crystal, symmetry, case, functional, result
Nb2SeS, P-6m2, -, DFT-PBE, density of states within about 0.2 eV of the Fermi energy 0.720 states/eV per atom; mean Fermi velocity ⟨v_F⟩ 4.653 10⁵ m/s
Zr5CN4, I4/m, -, DFT (r2SCAN), density of states within about 0.2 eV of the Fermi energy 0.289 states/eV per atom
PdPtSi2, Pmc21, "[010], [100] shear strain component = +4.5%", PBEsol+SOC, density of states within about 0.2 eV of the Fermi energy 0.267 states/eV per atom
CuNi4Co3, P4mm, uniaxially strained by +2% along [100], DFT-PBE, density of states within about 0.2 eV of the Fermi energy 1.240 states/eV per atom; degree of spin polarisation around E_F -72.73 %; maximum atom-resolved spin moment 1.739 Bohr magnetons; strain energy per atom 3.078 meV per atom; uniaxial stress (tension positive) 4.417 GPa